DFT results

compound; symmetry; method; mean electron mass [electron masses]
ScInSiGeO7; P1; r2SCAN+D3(BJ)-ATM; 0.45